Q: What does PBEsol ΔSCF on r²SCAN+rVV10 geometries give for a Hf atom (in C6H16HfN2; bonded to 2 N, and to 3 O of the surface) of the adsorbed product of the step O-H* + O-Hf(NEtMe)3* → (O)2Hf(NEtMe)2* + HNEtMe (earlier: Hf(NEtMe)4 binds at O-H and loses NEtMe as HNEtMe) on amorphous Ta2O5 with 4.7 OH per nm² (coverage 0.79 per nm²) (remark: its lab check passed, but had no case like this; one small patch, and a learned potential made the glass; the surface is metastable, as it has a lower form; its calibration, in a metal, may not carry over; the product may have lower forms; less sure for a transition metal in a compound)?
A: The Hf 4f7/2 binding energy (referenced to the vacuum level of the adsorbate-free surface, calibrated to one measured line) is 20.09 eV.

Q: What does DD-r²SCAN give for Hg_Ti in tetragonal strontium titanium oxide (space group I4/mcm) (N↑ − N↓ equivalent to 0 μB at q = +2 and 1 μB at q = +1) (remark: one charge is never the lowest (negative U); depends on the cell's size; may include a distortion of the host itself; such values missed their lab check)?
A: The vertical PL energy, conduction band electron captured by the defect at q = +2 is 1.21 eV, the vertical electron photoionization energy of the defect in charge state +1 is 3.54 eV, the E_em^vert (h⁺ capture, initial q = +1) is 0.21 eV and the vertical photoionization energy for hole emission from charge state +2 is 2.54 eV.

Task: estimate the DD-PBE0 on HSE06 geometries result for F on O's site next to Ti on Ga's site in β-Ga2O3 (space group C2/m) (charge +1, spin 1/2, on the O site with 3 Ga at a mean 1.91 Å and the Ga site with 6 O at a mean 2.00 Å, about C1 symmetry, nucleus: O with 2 Ga at 1.83 to 1.93 Å and 1 Ti at 1.99 Å, 1.99 Å from the atom with the most spin).
Answer: isotropic ¹⁷O HFCC 4.96 MHz, electron–nuclear dipolar coupling constant T for ¹⁷O (A∥ = A_iso + 2T) -2.48 MHz, electric quadrupole interaction constant eQV_zz/h of O-17 -3.91 MHz and Voronoi spin population of the atom 0.020 electrons

Task: estimate the binary-encounter-Bethe (BEB) theory on G0W0 levels//ωB97X-D3(BJ) result for gaseous MoF5Cl (name: chloropentafluoromolybdenum) (remark: not checked against measurements).
Answer: electron-impact TICS at 200 eV 11.4 Å², electron-impact TICS at 500 eV 7.41 Å² and electron-impact TICS at 1000 eV 4.69 Å²

Task: estimate the r²SCAN+rVV10 on rev-vdW-DF2 geometries result for an ordered monolayer of the alcohol C10H5F17O (R-OH → RO* + H*, R = 1H,1H,2H,2H-perfluorodecyl, H* on a surface anion) on clean anatase TiO2(101) surface (3.45 molecules/nm², 2 per cell) (remark: this kind of calculation missed its lab check; such changes were mostly too negative; protons moved, so the layer isn't quite the equation's product).
Answer: coating-induced vacuum level shift without band bending -0.84 eV

Q: What does r²SCAN-D4//ωB97X-D3(BJ) give for the gas-phase dissociative electron attachment e⁻ + Hf(NHtBu)(OMe)3 → Hf(NHtBu)(OMe)2 + OCH3⁻ (remark: not checked against measurements)?
A: The thermochemical onset at 0 K is 3.49 eV.

Q: What does r²SCAN on HSE06 geometries give for the Y_Hf–H_i center in monoclinic hafnium dioxide (space group P21/c) (charge -1, spin 1/2, about C1 symmetry, nucleus: H with 1 O at 0.98 Å, 1 Hf at 2.33 Å and 1 Y at 2.73 Å, part of the defect, 2.33 Å from the atom with the most spin) (remark: this charge is never the stable one)?
A: The isotropic component of the ¹H hyperfine tensor is 8.84 MHz, the ¹H anisotropic hyperfine constant b (A∥ = a + 2b) is 1.95 MHz and the Voronoi spin population of the atom is 0.011 electrons.

Q: What does r²SCAN+rVV10 give for Co_i in indium(III) arsenide (remark: a lower state may be missing)?
A: The number of singly occupied orbitals in the +2 charge state is 3, the number of singly occupied orbitals in the +1 charge state is 2, the local magnetic moment on the Co atom in charge state +2, within its PAW sphere is 2.19 μB and the local magnetic moment on the Co atom in charge state +1, within its PAW sphere is 1.85 μB.

Task: estimate the PBEsol on HSE06 geometries result for N_O in zircon (ZrSiO4) (Q = +3, S = 1, ~C1) (remark: such values missed their lab check; this charge is never the stable one; a lower, rearranged state exists; not corrected for spin contamination).
Answer: electron spin dipole-dipole part of the fine-structure parameter D 36799 MHz and magnitude of the spin-spin contribution to the fine-structure parameter E 209 MHz

Task: estimate the PBEsol result for randomly placed Hf atoms on Ti sites in TiSi2 (space group Fddd) (6.2 per 100 lattice sites, or 19% of the Ti sites).
Answer: ρ_calc 5.00 g/cm3 and ΔV/V_0 vs. the defect-free crystal with equal site count (uncertainty ≥ 0.5 percentage points) 3.0 %

Task: estimate the RPBE on r²SCAN geometries result for K migration by the vacancy mechanism in NbN (space group P-6m2) (on Nb's site, paired with a vacancy of Nb) (remark: not checked against measurements; a structure wasn't relaxed in its final electronic state; activation energies built on it missed their lab check).
Answer: migration barrier within the (001) plane 2.93 eV, upper bound on the 3D migration barrier 3.24 eV and highest transition-state energy among the impurity hops, referenced to the ground-state impurity–vacancy complex 0.33 eV

Task: estimate the HISS result for Zn_Y in cubic yttrium(III) oxide (space group Ia-3) (yttrium site having 6 oxygen neighbours, mean distance 2.28 Å, excess of spin-up over spin-down worth 2 μB at charge +1 and 1 μB at charge 0) (remark: the same atoms are lower as another defect; such values missed their lab check).
Answer: E_rel (q = +1, from the q = 0 geometry) 1.27 eV, S_HR in charge state +1, from the geometry of charge state 0 34, effective phonon energy at charge +1, +1/0 configuration coordinate 32 meV, E_rel (q = 0, from the q = +1 geometry) 1.39 eV, S_HR in charge state 0, from the geometry of charge state +1 36 and effective phonon energy at charge 0, +1/0 configuration coordinate 34 meV

Task: estimate the DD-PBE0 on HSE06 geometries result for the Hf_Si–S_O center in α-quartz silicon dioxide (charge +3, spin 1/2, about C1 symmetry, nucleus: O with 1 S at 1.58 Å and 1 Si at 1.74 Å, 1.58 Å from the atom with the most spin).
Answer: isotropic ¹⁷O HFCC -27.3 MHz, electron–nuclear dipolar coupling constant T for ¹⁷O (A∥ = A_iso + 2T) -29.8 MHz, electric quadrupole interaction constant eQV_zz/h of O-17 -9.99 MHz and Voronoi spin population of the atom 0.160 electrons

Q: What does HISS give for a molybdenum vacancy close to the a-HfO2/ML-MoS2 interface (3.0 Å into the monolayer MoS2 from interface 1, at a site bonded to 6 S, Fermi level at the VBM of monolayer MoS2, against bcc Mo) (remark: one site in one model; the carrier is trapped on other atoms nearby; not converged with the cell's size; a hybrid's energy for a metal is a doubtful reference; not checked against measurements)?
A: The formation energy (q = -2) is 10.28 eV and the formation energy (q = -3) is 12.47 eV.

Task: estimate the r2SCAN result for Ta_Ga in gallium(III) phosphide (most stable geometry for each charge state) (remark: not checked against measurements).
Answer: isotropic elastic dipole in charge state 0 (positive for lattice expansion) 3.9 eV

Task: estimate the harmonic transition-state theory on RPBE//rev-vdW-DF2 result for the reaction Al(C2H5)3* → Al(C2H5)2* + C2H5* on Al-terminated γ-TiAl(110) precovered with 6.6 I per nm² (supercell area of 1.37 nm²) (remark: the surface itself rearranges; may include a further rebuilding of the surface; only an estimate, as no saddle converged; may be too fast, as any rise to the separated fragments isn't counted; the reactant is unbound in this method, so this means little).
Answer: log₁₀ of the forward rate constant k_f (s⁻¹) at 200 °C -13.1, log₁₀ of the forward rate constant k_f (s⁻¹) at 300 °C -9.0 and log₁₀ of the forward rate constant k_f (s⁻¹) at 400 °C -6.1

Q: What does HSE06 give for an O vacancy occupied by one H in amorphous indium–gallium–tin–zinc oxide with In:Ga:Sn:Zn = 2:1:1:2 (Fermi energy set to the CBM, with respect to ½O2 and ½H2) (remark: a learned potential made the glass; not checked against measurements)?
A: The σ of the defect formation energy E^f over all sampled sites for q = +1 is 0.48 eV.

Task: estimate the RPBE ΔSCF on r²SCAN+rVV10 geometries result for a surface Cu atom (bonded to 9 Cu, and to I of the adsorbate; level with the adsorbate-free surface's top heavy atom; one of 6 alike) beside reacted BI3 (split into BI (on Cu) and 2 × I (on Cu)) on adsorbate-free Cu(111) (surface coverage 1.14 nm⁻²) (remark: its lab check passed, but had no case like this; other products may be lower).
Answer: Cu 2p3/2 core-level binding energy relative to E_F (calibrated against one experimental peak) 932.69 eV and Cu 2p3/2 core-level shift with respect to the substrate line -0.12 eV

Q: What does rev-vdW-DF2 give for an ordered monolayer of the amine C4H11N (R-NH2 → RNH2*, R = butyl) on bare Re(0001) substrate (4.36 molecules/nm², 2 per cell) (remark: this kind of calculation missed its lab check; such changes were mostly too negative)?
A: The coating-induced work function change is -2.80 eV.

Task: estimate the binary-encounter-Bethe (BEB) theory on G0W0 levels//ωB97X-D3(BJ) result for gaseous MnI(CO)3 (name: tricarbonyliodomanganese) (remark: not checked against measurements; a ground state's spin is unsure).
Answer: electron-impact TICS at 10 eV 0.259 Å², electron-impact TICS at 12 eV 1.26 Å², electron-impact TICS at 15 eV 2.74 Å², electron-impact TICS at 20 eV 5.64 Å², electron-impact TICS at 30 eV 10.8 Å² and electron-impact TICS at 50 eV 15.4 Å²

Task: estimate the PBEsol result for diffusion of the pair of substitutional P and a vacancy on Ni sites in bulk MnP-type NiSi (remark: not checked against measurements; the defect's lowest form includes an antisite, and might come apart).
Answer: migration energy (E_m) 2.33 eV

Q: What does r²SCAN+rVV10//rev-vdW-DF2 give for *Mo(HBr)(NH)Br3 → *Mo(NH)Br3 + *HBr on β-Mo2N(001) (Mo/N-terminated) (remark: this method puts whole depositions too far uphill; the program warned about an electronic state)?
A: The reaction energy relative to isolated adsorbed species, without coadsorbate interactions is -0.09 eV.

Task: estimate the PBEsol result for non-crystalline Ta24Ti36N40 (rapidly cooled from the liquid state) (remark: a learned potential made the glass).
Answer: shortest Ta–Ta distance 2.57 Å, separation of the closest Ta–Ti pair 2.54 Å, separation of the closest Ta–N pair 1.96 Å, shortest Ti–Ti distance 2.49 Å, separation of the closest Ti–N pair 1.87 Å and shortest N–N distance 2.49 Å

Q: What does harmonic transition-state theory on optB88-vdW//rev-vdW-DF2 give for the reaction CH3CH2I* → C2H5* + I* on Ir(111) precovered with 2.9 CH2CHCH2 per nm² (1.03 nm² cell) (remark: the same calculation in rev-vdW-DF2 missed its lab check on clean surfaces' barriers; the program warned about an electronic state; the layer rearranges into a higher form than its reference, and a lower one may exist)?
A: The log₁₀ of the forward rate constant k_f (s⁻¹) at 200 °C is 7.1, the log₁₀ of the forward rate constant k_f (s⁻¹) at 300 °C is 8.2, the log₁₀ of the forward rate constant k_f (s⁻¹) at 400 °C is 9.0 and the base-10 logarithm of the per-site reverse rate constant in s⁻¹ at 300 °C and unit coverages is -1.7.

Q: What does r²SCAN ΔSCF on r²SCAN+rVV10 geometries give for an N atom (bonded to 2 C, and to In of the surface) of intact adsorbed pyridine on pristine InP (110) facet (surface coverage 0.68 nm⁻²) (remark: not checked against measurements)?
A: The initial-state part of the N 1s shift (relative to N bonded to 2 C in gaseous pyridine) is 2.33 eV.

Q: What does r²SCAN with HSE06 band edges give for Bi_C in tetraboron carbide (space group Cm) (substitutional site 2a, coordination number 6 with B ligands, mean bond length at the site 1.74 Å) (remark: this method missed its lab check on levels)?
A: The zero-phonon line for hole capture in charge state -1 is 2.64 eV, the lattice relaxation energy for hole capture by the -1 charge state is 0.42 eV, the average phonon energy for hole capture in charge state -1 is 86 meV, the S (Huang–Rhys, lower bound) for h⁺ capture at q = -1 is 4.9, the classical nonradiative hole-trapping barrier (defect charge -1 before capture) is 2.96 eV and the emission bandwidth at 300 K for hole capture by a center of charge -1 is 0.46 eV.

Q: What does r2SCAN give for interstitial B in amorphous ZrB2 (inserted into the largest voids, then relaxed, average over sites) (remark: this method missed its lab check; a learned potential made the glass; single hops understate the barrier to diffusion)?
A: The min E_m (single hop) is 1.16 eV and the saddle-point solution energy of the lowest-barrier hop vs. bulk B is 0.88 eV.

Task: estimate the LAK on r²SCAN geometries result for an O atom (bonded to 1 In and 2 Ga; 3.41 Å from the defect) at interstitial H (charge -1; as a hydroxyl; nearest metals In at 2.4 Å, Ga at 2.5 Å, In at 2.8 Å, In at 2.8 Å and In at 3.2 Å) in a-InGaZnO (In:Ga:Zn = 2:1:1) (remark: such values missed their lab check; a learned potential made the glass; it may ionize in a larger cell; metals trap two of the electrons, and in HSE06 such forms are almost never as stable as charge +1; includes a lasting rearrangement of the glass; the sign means little, as η is near 1).
Answer: ¹⁷O QCC (C_Q) 4.61 MHz

Task: estimate the LAK ΔSCF on r²SCAN geometries result for an O atom (neighbours In at 2.11 Å (which has 5 O), In at 2.15 Å (6 O), In at 2.26 Å (6 O); 2.81 Å from the defect) at an O vacancy with one H 2.5 Å away (charge -1; as H on metal; the missing O was bonded to 4 In; the metals nearest to the vacant site are In at 1.6 Å, In at 1.9 Å, In at 2.4 Å, In at 2.6 Å and Zn at 3.6 Å) in amorphous In-Zn-O with In:Zn = 2:1 (remark: not checked against measurements; a learned potential made the glass; it may ionize in a larger cell; metals trap two of the electrons, and in HSE06 such forms are almost never as stable as charge +1; without the cell's charged background, about 0.2 eV higher per unit of positive charge).
Answer: core-electron binding energy shift ΔCEBE of O 1s from the O mean in the defect-free film -0.77 eV

Q: What does PBEsol on HSE06 geometries give for Hf_Ge in alpha-quartz germanium oxide (charge +1, spin 1/2, about C1 symmetry, nucleus: Ge with 4 O at 1.73 to 1.76 Å, 3.59 Å from the atom with the most spin) (remark: the isotropic part lacks core polarization)?
A: The isotropic hyperfine coupling A_iso of the ⁷³Ge nucleus is 1.39 MHz and the ⁷³Ge axial hyperfine parameter b (defined by A∥ = a + 2b) is -0.06 MHz.

Task: estimate the r²SCAN+rVV10 result for a Si atom (in C5H16NSi, which has no bond to the surface; bonded to 3 C and N) of reacted SiMe3(NMe2) (turned into C5H16NSi (with H from the slab, with no bond to the surface)) on GaAs(100)-(2×2), ending in As dimers with one H each (coverage 0.78 per nm²) (remark: other products may be lower).
Answer: d_min(Si–C) 1.85 Å, longest Si–C bond length 1.86 Å, bonded Si–N distance 1.85 Å and z coordinate relative to the highest non-hydrogen atom of the slab without adsorbate 3.3 Å

Task: estimate the rev-vdW-DF2 result for NH2 on CH2CHCH2/Ru(0001) at a precoverage of 2.9 CH2CHCH2/nm² (supercell area of 1.02 nm²) (remark: this method missed its lab check on clean surfaces).
Answer: formation energy with NH3(g) and H2(g) as reference states -0.61 eV and adsorption energy penalty vs. the clean surface (positive = weaker binding) 0.14 eV